Within PET-OMat-S (machine-learned potential), tetragonal AlCo [P4/mmm, #123] is found to have an atomic volume of 11.6 Å³ per atom.